amorphous InGaZnO4 of low density (5.53 g/cm³), O atom (of a hydroxyl; neighbours Ga at 1.88 Å (which has 4 O), In at 2.18 Å (5 O); H at 0.988 Å; 0.99 Å from the defect) at interstitial H (charge +1; as a hydroxyl; nearest metals Ga at 2.3 Å, In at 2.8 Å, In at 2.9 Å, In at 3.2 Å and In at 3.3 Å); HSE06 on r²SCAN geometries (remark: such values missed their lab check; a learned potential made the glass); ¹⁷O C_Q: 7.48 MHz; electric field gradient asymmetry parameter: 0.42